First-principles data

When MgLi2SiTe4 (space group I-42m) (+2% uniaxial strain along [100]) is calculated with r2SCAN+SOC, the volume is 30.5 Å³ per atom.